Simulation summary

4H-SiC (P63mc), Fe migration by the interstitial mechanism, path: the lowest for long-range travel within one plane, charge 0 | DFT-PBEsol (remark: a rival form or path lies close; not checked against measurements) | migration volume (positive if pressure raises the barrier) 4.9 Å³
perovskite-type SrTiO<sub>3</sub> in which lanthanum replaces 1 of the strontium atoms and aluminum replaces 1 of the titanium atoms in 4 formula units, lowest arrangement found, (001) film at 0% biaxial strain, space group P1, pseudocubic axes a ≤ b | DFT (LDA) (remark: not checked against measurements; for one orientation of the dopants) | unit-cell edge length a 3.825 Å | cell length b 3.825 Å | lattice parameter c 3.844 Å | V<sub>f</sub>.u. 56.25 Å³ | average bond angle at the anions bridging octahedra 169.9 deg | largest deviation of α, β or γ from 90° 0.1 deg
clean Y<sub>2</sub>O<sub>3</sub>(111), bixbyite (D5_3) structure, reaction Y(tfac)* + Htfac(g) → Y(tfac)2* + H* (on O) (tfac = trifluoroacetylacetonate) at a top Y atom (originally bonded to 5 O), 1.94 nm² cell | HSE06-D3(BJ)//r²SCAN+rVV10 (remark: not checked against measurements; a state may be metastable) | energy change on ligand uptake -2.22 eV
S vacancy in the interfacial region of the h-BN/ML-MoS<sub>2</sub> stack, 1.5 Å into the monolayer MoS2 from interface 1, total charge 0, reaction: the S vacancy + H2 → 2 H on its cations | r²SCAN+rVV10 (remark: one path at one site in one model; may include a change elsewhere in the stack; not checked against measurements) | initial-state energy relative to the isolated neutral site and gas-phase H<sub>2</sub> 0.29 eV | final-state energy relative to the isolated neutral site and gas-phase H<sub>2</sub> -0.29 eV
w-AlN:Sc with Sc at 33.3% of cation sites, (0001) film at +1% biaxial strain, one quasi-random Al32Sc16N48 cell, uniform polarization reversal through the layered hexagonal structure | r²SCAN+rVV10 (remark: this method missed its lab check; real films switch at far lower fields) | intrinsic coercive field from the maximum slope of the switching path, forward 18.1 MV/cm | backward-switching intrinsic E<sub>c</sub>, from the steepest gradient of the energy–polarization path 18.0 MV/cm
V_O defect in amorphous InGaZnO<sub>4</sub> with a low density of 5.53 g/cm³, mean over sites | DD-PBE0 (remark: a learned potential made the glass; not checked against measurements; some of its traps are shallow in r2SCAN, and may ionise in a larger cell) | (2+/0) CTL below the CBM 0.54 eV | E<sub>C</sub> − ε(+2/0) after any downhill hop in each charge state 0.43 eV | +2/0 thermodynamic charge-state transition level below the conduction band minimum, one site for both charges 0.63 eV
HfO<sub>2</sub>:Ti (Pca2₁, Ti on 6.25% of cation sites), (001) film at -2% biaxial strain, one quasi-random Hf30Ti2O64 cell, single domain, axis 1 the long one and 3 along the polarization as counted from fluorite | r²SCAN+rVV10 | clamped-ion piezoelectric constant e33 0.68 C/m² | e33, ionic part -1.44 C/m² | clamped-ion elastic constant C33 470 GPa
layered hexagonal (held flat) Al0.67Sc0.33N with Zn on 18.8% of the cation sites and compensating vacancies on 6.25% of the N sites, stress-free, one quasi-random Al23Sc16Zn9N45 cell | HSE06 on r²SCAN+rVV10 geometries (remark: not checked against measurements) | valence-band maximum relative to that of the wurtzite phase, aligned at the anions 0.51 eV | E<sub>CBM</sub> − E<sub>CBM</sub>(wurtzite), aligned at the anions 0.24 eV
free-standing 1T-SnS<sub>2</sub> monolayer with B at the S site | DFT-HSE06 (remark: the same atoms are lower as another defect; a lower bound, as the guest's own compounds aren't counted; not checked against measurements) | formation energy of the neutral defect (Sn-rich, B from α-B) 4.18 eV | formation energy of the neutral defect (S-rich, B from α-B) 4.86 eV
diamond cubic Si (Fd-3m), complex formed by In at a substitutional site and interstitial O, charge 0, spin 1/2, about Cs symmetry, nucleus: Si with 3 Si at 2.32 to 2.35 Å and 1 In at 2.53 Å, 3.79 Å from the atom with the most spin | r²SCAN on HSE06 geometries (remark: the isotropic part lacks core polarization) | Fermi-contact hyperfine coupling a for silicon-29 -51.1 MHz | ²⁹Si anisotropic HFCC A<sub>aniso</sub> (A∥ = A<sub>iso</sub> + 2A_aniso) -15.6 MHz
Mg/Ta co-substituted wurtzite AlN with cation-site fractions of 4.17% Mg and 2.08% Ta, stress-free, one quasi-random Al45Mg2TaN48 cell, uniform polarization reversal through the layered hexagonal structure | r²SCAN+rVV10 | average anion displacement relative to the cations 1.170 Å | path-averaged Z* per anion -2.97 e
amorphous mixed oxide of indium, gallium and zinc in the atomic proportions 1:3:2, O atom (bonded to 2 In and 1 Ga; to 3 In and 1 Ga without the defect; 3.88 Å from the defect) at interstitial H (charge -1; as a hydroxyl; nearest metals Zn at 2.4 Å, Zn at 2.5 Å, Ga at 2.5 Å, Zn at 2.8 Å and In at 3.1 Å) | HSE06 on r²SCAN geometries (remark: such values missed their lab check; a learned potential made the glass; metals trap two of the electrons, and in HSE06 such forms are almost never as stable as charge +1; includes a lasting rearrangement of the glass) | ¹⁷O QCC (C_Q) 2.93 MHz
isolated slab with 5 metal-atom layers built from bulk P21/c ZrO<sub>2</sub> in the (-111) orientation, with 4 H2O taken up on each face per 44 Å² cell | r²SCAN on r²SCAN+rVV10 geometries (remark: not checked against measurements) | energy above the monoclinic bulk (space group P21/c), with H<sub>2</sub>O referenced to the free molecule at 0 K -115.6 meV per cation
reaction SiH4* → SiH3* + H* on Ni/Si-terminated NiSi(111) precovered with 1.9 (Cp) per nm², 1.54 nm² cell | RPBE//rev-vdW-DF2 (remark: the surface itself rearranges) | barrier height from the adsorbed reactant to the transition state 0.15 eV | reverse activation barrier from the separately adsorbed products 1.34 eV | TS energy vs. gas-phase reactant 0.20 eV
aqueous conversion of [Cu(C2H8N2)(H2O)3]²⁺ (square pyramidal, doublet, ligand bound by 2 amine N) to [Cu(C2H8N2)(H2O)4]²⁺ (octahedral, doublet, ligand bound by 2 amine N), balanced by liquid water; ligand, in any protonation state: ethylenediamine | ωB97M-V/SMD//B3LYP-D4 with 12 explicit outer waters and a learned potential's vibrations (remark: not checked against measurements; unsure by about 10 kJ/mol) | standard free energy change ΔG° at 25 °C 6.0 kJ mol⁻¹
single-silanol-terminated (101) surface of α-cristobalite SiO<sub>2</sub> with a hydroxyl density of 4.9 nm⁻², etch step (*NH)(*O)2SiF + HF(g) + H2O(g) → (*NH)(*O)SiF2 + *OH + H2O(g) (HF breaking the Si-O back bond, with H2O as the proton's relay; NH in place of one of the site's O neighbours), 1.63 nm² cell | r²SCAN+rVV10 (remark: this method missed its lab check on barriers) | E<sub>act</sub> (adsorbed reactants → TS) 1.16 eV | barrier height relative to the separated reactants -0.11 eV | transition-state energy relative to the adsorbed products 0.46 eV